Calculated properties

Ba4Bi3FeO12 (Im-3m) by r²SCAN+U => EFG tensor eigenvalue Vzz for Ba -5.26 ×10²¹ V/m², ηQ(Ba) 0.00, unsigned quadrupole coupling constant (QCC) of Ba 30.0 MHz, highest NQR transition frequency for Ba 15.0 MHz, EFG tensor eigenvalue Vzz for Bi -2.02 ×10²¹ V/m², ηQ(Bi) 0.00
In3Al (R-3m) by DFT (r2SCAN) => EFG tensor eigenvalue Vzz for Al -0.46 ×10²¹ V/m², ηQ(Al) 0.00, unsigned quadrupole coupling constant (QCC) of Al 1.63 MHz, highest NQR transition frequency for Al 0.489 MHz